DFT results

compound  symmetry  case  theory  result
cubic GaAs  F4̄3m  C_As at the As core of the Frank partial bounding an intrinsic stacking fault, b = 1/3⟨111⟩, line direction ⟨110⟩, stacking fault on (111), lowest-energy core structure found, one defect per 16.0 Å of dislocation line  r2SCAN  dNN(C) at the dislocation core, q = -1 2.00 Å; q_Löwdin(C) at the dislocation core, defect charge q = -1 -0.78 e; separation between the most favourable binding site and the centre of the dislocation core in charge state -1 5.5 Å; excess Voronoi cell volume in the defect-free core at its preferred segregation site (charge state -1) -5.8 %
hexagonal AlN  P6₃mc  C_N at the perfect basal screw dislocation, Burgers vector 1/3⟨11-20⟩, line along ⟨11-20⟩, core structure: shuffle set, in the middle of a six-membered ring, one defect per 12.4 Å of line  r2SCAN  shortest interatomic distance from C in the bulk crystal (charge state -1) 1.89 Å; Löwdin charge of C in the bulk, charge state -1 -1.24 e